DFT results

formula; space group; case; theory; remark; result
CIPSe (CuInP₂Se₆); P-31c; ultrathin sheet, 1 layer thick; PBEsol+D3(BJ); -; computed minimum direct band gap 0.589 eV
CSi₇; P3m1; (11-20) surface plane, d_slab = 3.6 Å; WC; -; computed band gap 0.71 eV
cesium lead triiodide (CsPbI₃); I4/mcm; point defect S(I) (4-fold site), dopant: S, 16.7%; HSE06 hybrid DFT; doubtful; "net spin magnetization integrated over the cell 0.000 μB; largest atomic spin magnetic moment 0.000 μB"
Ga₃As₂N; Cmc2₁; -; HSE06@PBE; -; computed band gap 1.48 eV
Ti2WVO8; Cm; -; HSE06 hybrid DFT; -; magnetic moment 0.22 Bohr magnetons per atom
AuCuSn2; P312; -; r2SCAN+D3(BJ)-ATM+SOC; doubtful: it includes the strain energy of another functional's geometry; E_f -0.07 eV per atom
Rb2TeBr3Cl3; Fmm2; -; MACE-MPA-0 (machine-learned potential); -; E_f -1.32 eV per atom
Al₂CS; P3m1; -; HSE06@PBE; -; computed minimum direct band gap 3.156 eV
Mg₂Zr₃O₈; P6₃mc; point defect Bi(Zr), 1 out of 6; GGA-PBE; -; "a-axis lattice constant 6.471 Å; c 9.449 Å; average nearest-neighbor distance at the 6-coordinate dopant site 2.250 Å; ΔV/V (per-atom volumes) 1.951 %"
PbSnSTe; R3m; (11-20) surface plane, d_slab = 8.8 Å; GLLB-SC; -; computed minimum direct band gap 2.049 eV
Zr3S4Se2; C2/m; -; r2SCAN+rVV10; -; computed minimum direct band gap 1.019 eV
potassium tetrafluoromanganate(II) (K₂MnF₄); I4/mmm; (001) surface plane, d_slab = 19.7 Å; rSCAN; -; CBM depth below vacuum 0.66 eV
AgCuAl; Imm2; (100) surface plane, d_slab = 4.5 Å; r2SCAN+rVV10; doubtful: it includes the strain energy of another functional's geometry; surface energy 1.64 J/m2
TlAlSSe; R3m; -; GGA-PBEsol; -; E_f -0.74 eV per atom
Ba₂Sr₂HfNbTi₂O₁₂; P-4m2; -; GGA-PBE; doubtful: it includes the strain energy of another functional's geometry; E_mix (ref. BaSrHfTiO₆ and BaSrNbTiO₆, both P4/nmm) 2.949 meV per atom
tetragonal YOCl; P4/nmm; Sr substituting for Y, 1 in 8; r2SCAN meta-GGA; -; ΔE_sub 4.14 eV